epsilon-Ag3Sn(001) surface, 5.3 Å film | PBE | mean NN distance: 2.914 angstrom | z_max − z_min of the slab's atomic positions: 3.334 angstrom | smallest interatomic separation: 2.901 angstrom